Simulation summary

RhTiTe4 in C2/m
functional: r²SCAN+rVV10
reflectivity at 450 nm: 48 %
reflectivity at 550 nm: 42 %
reflectivity at 633 nm: 45 %
reflectivity at 650 nm: 45 %

manganese gallium nitride in Pm-3m
functional: r²SCAN
reflectivity at 450 nm: 44 %
reflectivity at 550 nm: 43 %
reflectivity at 633 nm: 47 %
reflectivity at 650 nm: 47 %

MnCo in Pm-3m
functional: r²SCAN
reflectivity at 450 nm: 55 %
reflectivity at 550 nm: 47 %
reflectivity at 633 nm: 42 %
reflectivity at 650 nm: 42 %

AuCd3 in P6_3cm
functional: r²SCAN
reflectivity at 450 nm: 81 %
reflectivity at 550 nm: 77 %
reflectivity at 633 nm: 74 %
reflectivity at 650 nm: 73 %

BaSr2Mg3 in P4/mmm
functional: r²SCAN
reflectivity at 450 nm: 57 %
reflectivity at 550 nm: 57 %
reflectivity at 633 nm: 52 %
reflectivity at 650 nm: 51 %

La6AuZn5 in Immm
functional: r²SCAN
reflectivity at 450 nm: 62 %
reflectivity at 550 nm: 64 %
reflectivity at 633 nm: 58 %
reflectivity at 650 nm: 58 %

Pd2CuAl3 in P4/mmm
functional: r²SCAN
reflectivity at 450 nm: 52 %
reflectivity at 550 nm: 49 %
reflectivity at 633 nm: 49 %
reflectivity at 650 nm: 54 %

Cu2Au5Ga in I4/mmm
functional: r²SCAN
reflectivity at 450 nm: 58 %
reflectivity at 550 nm: 61 %
reflectivity at 633 nm: 71 %
reflectivity at 650 nm: 73 %